[DFT-HSE06] tetragonal Cs₃H₂F (I4/mmm), (110)-oriented surface, 9.2 Å thick layer: calculated smallest direct gap = 3.512 eV
[DFT-PBEsol] orthorhombic RbGa₂F₇ (Cmmm): volume = 12.7 Å³ per atom
[DFT-HSE06] orthorhombic Mn₂Fe₂Pd₃ (Imm2): magnetic moment = 2.05 μB per atom
[DFT-PBEsol] monoclinic Mg₃HgSSe₃ (Pm): bulk modulus = 50 GPa
[DFT-HSE06] MgScSe2 (P-3m1), S substituting for Se (next to 3 Mg and 3 Sc), 1 in 18: density of states within about 0.4 eV of the Fermi level = 0.275 states/eV per atom
[r2SCAN+D4] rhombohedral BiSbSe₂Te (R3m), 2D form, 1L nanosheet: hole mass (harmonic mean over directions) = 0.485 m_e
[DFT-r2SCAN] monoclinic Sr₂NiGe₂ (C2/m), neutral nickel vacancy (V_Ni), vs. pure elements, 30 atoms/cell: formation energy = 0.98 eV
[r2SCAN+SOC] tetragonal BaPt₂Zn₂ (I4/mmm), neutral platinum self-interstitial (Ptᵢ), vs. pure elements, 25 atoms/cell (remark: doubtful: it includes the strain energy of another functional's geometry): formation energy = 1.18 eV
[r2SCAN+D3(BJ)-ATM] rhombohedral Mg₂Hf₂Pt₃ (R-3m), (10-11)-oriented surface, 3.9 Å thick layer: density of states within about 0.2 eV of the Fermi level = 0.357 states/eV per atom
[HSE06+D3(BJ)] trigonal GaAl₂P₃ (P3m1), neutral phosphorus vacancy (V_P) (next to 3 Al and 1 Ga), simulation box of 24 atoms (remark: doubtful: the k-mesh, or the interpolation on it, may be too coarse): calculated widest gap near the Fermi level = 1.016 eV, net spin moment of the cell = 0.500 μB, largest spin moment on one atom = 0.038 μB
[PET-OMat-S (machine-learned potential)] monoclinic Sc₂Zr₃Ni₂ (C2/m): formation energy = -0.25 eV per atom
[r2SCAN+rVV10] trigonal KAgZrF₆ (P312), neutral potassium self-interstitial (Kᵢ), simulation box of 27 atoms: net spin moment of the cell = 1 μB, largest spin moment on one atom = 0.210 μB
[r2SCAN+SOC] Au3Sn2Ge2 (C2/m), (001) surface, 12.5 Å film (remark: doubtful: it includes the strain energy of another functional's geometry): surface energy = 0.81 J/m²
[r2SCAN+rVV10] L12 Fe₃Pt (Pm-3m), (311)-oriented surface, 5.5 Å thick layer: work function = 4.42 eV
[PET-MAD-S 1.6 (machine-learned potential)] tetragonal Pd₄Ag₃Te (I4/mmm), neutral silver antisite on the palladium site (Ag_Pd), vs. pure elements, 32 atoms/cell: formation energy = 0.44 eV
[DFT-PBEsol] cubic ZrTaCo₄ (F-43m), aluminum substituting for cobalt (Al_Co), sublattice concentration 1/16: substitution energy = -0.60 eV
[DFT-HSE06] tetragonal yttrium tantalate (YTaO₄) (I4₁md), (110)-oriented surface, 9.8 Å thick layer: electron affinity = 2.75 eV
[DFT-HSE06] orthorhombic Cu₂GeS₂Te (Imm2), (100)-oriented surface, 7.8 Å thick layer: ionization energy = 5.60 eV
[HISS] monoclinic Y₆As₅S (C2/m), neutral sulfur self-interstitial (Sᵢ), simulation box of 36 atoms: density of states within about 0.4 eV of the Fermi level = 0.102 states/eV per atom
[DFT-PBEsol] orthorhombic ordered Hf₀.₅Zr₀.₅Ag (Cmm2): density of states within about 0.4 eV of the Fermi level = 0.524 states/eV per atom, shear modulus (Hill average) = 56.86 GPa, Young's modulus (Hill average) = 148.4 GPa, Poisson's ratio (Hill average) = 0.305, longitudinal speed of sound in a polycrystal = 4.386 km/s, transverse speed of sound in a polycrystal = 2.322 km/s
[r2SCAN+D3(BJ)] monoclinic Bi₄Sb₂SeTe₈ (Cm): electron effective mass = 0.13 electron masses
[DFT-PBEsol] tetragonal FeCo₄Al₃ (P4/mmm), (110)-oriented surface, 6.0 Å thick layer: magnetic moment = 0.58 μB per atom
[DFT-PBEsol] rock-salt magnesium oxide, gallium substituting for magnesium (Ga_Mg), sublattice concentration 1/16: substitution energy = 4.51 eV
[SG4] hexagonal RhAl₃ (P6₃/mmc): density of states within about 0.4 eV of the Fermi level = 0.224 states/eV per atom
[DFT-r2SCAN] SrMg2Zn2In2 (R-3m): formation energy = -0.27 eV per atom
[DFT-r2SCAN] orthorhombic Ta₃WRu₂ (Imma), (001)-oriented surface, 6.7 Å thick layer: density of states within about 0.2 eV of the Fermi level = 0.924 states/eV per atom
[DFT-r2SCAN] monoclinic Sr₃MgAg₈ (Cm), neutral magnesium antisite on the strontium site (Mg_Sr) (next to 12 Ag, 3 Mg and 1 Sr), simulation box of 36 atoms: density of states within about 0.4 eV of the Fermi level = 0.449 states/eV per atom
[HSEsol] Pd2CuIn4 (R-3m), (10-11) surface, 10.9 Å film: density of states within about 0.2 eV of the Fermi level = 0.323 states/eV per atom
[vdW-DF-cx] tetragonal Pt₅SiBi (P4/mmm), neutral platinum antisite on the bismuth site (Pt_Bi), simulation box of 28 atoms (remark: doubtful: the average over energy may be far from the value at the Fermi level itself, and can even change the other way): density of states within about 0.4 eV of the Fermi level = 0.493 states/eV per atom
[DFT-PBEsol] cubic ZrNbV₄ (F-43m), tantalum substituting for vanadium (Ta_V), sublattice concentration 1/16: density of states within about 0.4 eV of the Fermi level = 1.474 states/eV per atom
[DFT-r2SCAN] TiAuZn2 (F-43m), (110) surface, 6.6 Å film: surface energy = 1.39 J/m²
[DFT-r2SCAN] rhombohedral Sc₄IrCu₂Zn (R-3m), (10-10)-oriented surface, 4.0 Å thick layer: surface energy = 1.58 J/m²